1. TaRu3 [I4/mmm]: GGA-PBEsol cell volume per atom 14.4 Å³ per atom
2. InAl₄N₂Sb₃ [R3m, No. 160]: vdW-DF-cx density of states within about 0.2 eV of the Fermi energy 0.210 states/eV per atom